Simulation summary

Calculations on a V_N⁰ center in Ag₃NSeO₃ (R3c) (N-rich limit) with DFT (r2SCAN) yield a defect formation energy of -0.97 eV.